Simulation summary

- orthorhombic Cd2 Hg1 Se1 Te2 (Imm2): PET-MAD-S 1.6+D3(BJ) (machine-learned potential) formation energy -0.46 eV per atom
- trigonal As1 In3 P1 Sb1 (P3m1): GGA-PBEsol formation energy -0.13 eV per atom
- SnCuO2 (Cm), sheet, 1 layer: r2SCAN+rVV10 formation energy -0.86 eV per atom
- orthorhombic Nb1 O8 Sc2 Ta1 (C222): GGA-PBEsol formation energy -3.22 eV per atom